Computed values

Calculations on a Be-on-Al substitution in ordered In0.25Al0.75P (P-43m) (ordered alloy) with DD-RSH-CAM (remark: this charge state isn't settled) yield a shortest Be–P bond length, q = 0 of 2.22 angstrom and a magnitude of the Be displacement from its lattice site for defect charge 0 of 0.01 angstrom. With HSE06, we obtain for a Be-on-Al substitution in ordered Ga0.25Al0.75P (P-43m) (ordered alloy) a shortest Be–P bond length, q = -1 of 2.22 angstrom and a magnitude of the Be displacement from its lattice site for defect charge -1 of 0.00 angstrom.